{"formula": "ordered Hf₀.₂₅Zr₀.₇₅N", "sg": "No. 221", "case": "neutral H at an interstitial site, pure-element reservoirs, 32-atom supercell", "xc": "PBEsol", "formation energy [eV]": 1.3}